Calculated properties

Compound	Space group	System	Functional	Remark	Result
SrAg2O2	I41/amd	-	r2SCAN+D4	-	static permittivity 22
TiMo2SiC2	P63/mmc	-	HSE06	-	computed band gap 0.0 eV
Ca2PdNiZn	Imm2	under 20 GPa pressure	r2SCAN	-	density of states within about 0.2 eV of the Fermi level 0.422 states/eV per atom
Sc2MgO4	R3m	-	LDA	-	energy of formation -3.6 eV/atom
SrPtPdGa2	I-4m2	-	HSE06	doubtful: it includes the strain energy of another functional's geometry	energy of formation -0.8 eV/atom
Au2Ag8InSb	C2/m	-	PBEsol	doubtful	density of states within about 0.4 eV of the Fermi level 0.249 states/eV per atom
ruthenium monosilicide (RuSi)	P4/nmm	-	PET-OMAD-S (machine-learned potential)	-	volume 13 Å³/atom
ZnInGaZrN4	Pm	-	PBEsol	-	volume 13 Å³/atom
C54 TiGe2	Fddd	-0.5% uniaxial strain along [001]	HSE06	without LO-TO splitting	top optical phonon 329 cm-1
CsBiS2	R3m	-	MACE-MPA-0 (machine-learned potential)	-	energy of formation -0.8 eV/atom
CaIrO3-type magnesium metagermanate	-	biaxial ε_∥ = -1%, (010) plane	rigid-ion Morse (force field)	-	energy relative to the unstrained cell 3.027 meV/atom; mean in-plane stress, positive in tension -5.253 GPa
RuAl3	Pm-3n	-	LDA	-	lowest optical phonon at the zone centre (negative if imaginary) 138.7 cm⁻¹